Calculated properties

## a-InGaZnO4 (low density, 4.75 g/cc), Ga atom (bonded to 4 O at 1.81 to 1.92 Å), defect-free quenched configuration #1
HSE06 on r²SCAN geometries results
remark: such values missed their lab check; a learned potential made the glass; the sign means little, as η is near 1
NQCC C_Q for Ga-71: 18.1 MHz

## SiCl3CH3/Ru(0001) adsorption system
detailed balance with unit sticking on rev-vdW-DF2 results
remark: this method missed its lab check on binding energies
log10 of the thermal desorption rate constant k_des in s⁻¹ at 200 °C: 9.8
log10 of the thermal desorption rate constant k_des in s⁻¹ at 300 °C: 10.8
log10 of the thermal desorption rate constant k_des in s⁻¹ at 400 °C: 11.5

## methylated amorphous SiO2 as a model for SiOCH, with 2.8 Si–CH3 nm⁻² and 1.4 OH nm⁻², reaction Mo(MeCp)(CO)2(NO) → Mo(MeCp)(CO)(NO)* + CO (Mo(MeCp)(CO)2(NO) = dicarbonyl(methylcyclopentadienyl)(nitrosyl)molybdenum), lateral cell area 1.45 nm², under 10 Pa of gas
transition-state theory on HSE06-D3(BJ)//r²SCAN+rVV10 results
remark: r2SCAN+rVV10 missed its lab check on sticking probabilities; from a constrained structure, not a true saddle; one patch of a glass that a learned potential made; the slab may have a lower form; with estimated vibrations
decadic logarithm of the rate coefficient in s⁻¹ for reaction out of the adsorbed state at 250 °C: -4.4

## free-standing (100) slab of tetragonal (P42/nmc) HfO2 with 8 cation layers, orientation given for a 3.6 × 3.6 × 5.2 Å bulk cell, each surface carrying 3 adsorbed NH3 per 37 Å²
r²SCAN+rVV10 results
remark: not checked against measurements; some molecules are loosely bound and turn easily; sensitive to the arrangement of H
(d_1,2 − d_bulk)/d_bulk for cation planes numbered from the face with higher E_vac: -14.4 %
(d_2,3 − d_bulk)/d_bulk for cation planes numbered from the face with higher E_vac: 10.2 %
(d_3,4 − d_bulk)/d_bulk for cation planes numbered from the face with higher E_vac: -5.5 %
(d_4,5 − d_bulk)/d_bulk for cation planes numbered from the face with higher E_vac: 5.1 %
(d_5,6 − d_bulk)/d_bulk for cation planes numbered from the face with higher E_vac: -5.9 %
(d_6,7 − d_bulk)/d_bulk for cation planes numbered from the face with higher E_vac: 11.2 %

## Ge(100)-(2×1)-H phase with all dimers doubly occupied as H–Ge–Ge–H, band of the rock of CH3 bonded to Si (mixed with the antisymmetric Si-C stretch of CH3 bonded to Si; the 3rd highest in wavenumber of 3 such; 3 modes per cell) at the reacting site after the step Ge-H* + SiMe3(NMe2) → Ge-SiMe3* + HNMe2, simulation cell of 1.3 nm²
r²SCAN+rVV10 results
remark: not checked against measurements; this method's intensities are noisy on Si and Ge, and weak ones by twofold or more; the product may have lower forms
absolute IR intensity A per cell (E-field perpendicular to the surface): 0.7 km/mol

## H-capped silicon (100)-(2×1) surface, one H on each atom of the dimers, reaction Si-H* + HfCpCl3 → Si-Cl* + HfH(C5H5)Cl2 (HfCpCl3 = trichloro(cyclopentadienyl)hafnium), supercell area of 1.18 nm²
r²SCAN+rVV10 results
remark: not checked against measurements
energy of the adsorbed products relative to the separated reactants: 0.50 eV
ΔE_r for non-interacting reactants going to non-interacting products: 1.08 eV
E_des of the gaseous product: 0.58 eV

## a-Al2O3 (7.2 OH/nm²), reaction O-H* + MoCl5 → O-MoCl4* + HCl at a full inhibitor layer of butylsilane (bound by SiH3(nBu) + H* → SiC4H11* + H2; 2.7 per nm²), less one molecule per cell,, lateral cell area 1.11 nm², under 10 Pa of gas
transition-state theory on r²SCAN+rVV10 results
remark: not checked against measurements; one patch of a glass that a learned potential made; the slab has a lower form; with estimated vibrations
log10 of the site-normalized net reaction rate in s⁻¹ at 250 °C, with competing channels neglected: 1.9
log10 of the site-normalized net reaction rate in s⁻¹ at 400 °C, with competing channels neglected: 1.2
log10 of the site-normalized net reaction rate in s⁻¹ at 550 °C, with competing channels neglected: 0.8

## GaP (gallium phosphide), Al_{i}, at the energy minimum of the migration path
r²SCAN results
remark: a rival form or path lies close; not checked against measurements
minimum principal component of the elastic dipole tensor, charge state +1, Fermi level at the valence band maximum (positive for expansion): 8.8 eV
middle principal elastic dipole moment at charge +1, Fermi level at VBM (sign convention: positive expands the crystal): 11.2 eV
most positive principal value of the elastic dipole tensor for charge state +1, Fermi level pinned at the VBM (positive for an expansive defect): 11.2 eV

## p(2×1)-O/Mo(110) (0.5 ML, threefold hollow), surface O atom (bonded to 3 Mo, and to Si of the adsorbate; 0.3 Å above the adsorbate-free surface's top heavy atom) beside reacted SiH3(NMe2) (split into C2H8NSi (on Mo and O) and H (on Mo)), adsorbed at a surface density of 0.89 × 10¹⁴ per cm²
r²SCAN+rVV10 results
remark: other products may be lower
minimum bond distance r_min(O–Mo): 2.10 Å
length of the longest oxygen–molybdenum bond: 2.37 Å
d(O–Si_ads): 1.65 Å

## amorphous Si3N4 surface with 4.3 NH2 nm⁻² and 4.3 NH nm⁻², reaction MoOF4 → MoOF3* + F*, supercell area of 1.16 nm²
optB88-vdW//r²SCAN+rVV10 results
remark: not checked against measurements; its edge-sharing tetrahedra may be unusually reactive; one patch of a glass that a learned potential made; other bonds change too; the slab has a lower form
energy of the adsorbed products relative to the separated reactants: -2.04 eV

## yttrium and cerium co-doped monoclinic Hf0.5Zr0.5O2 (P21/c) on 6.25% and 3.12% of cation sites respectively, with 1.56% of O sites vacant for charge compensation, σ = 0, single SQS configuration, Zr15Hf14Y2CeO63
r²SCAN results
remark: not checked against measurements
mean electronic dielectric constant: 4.68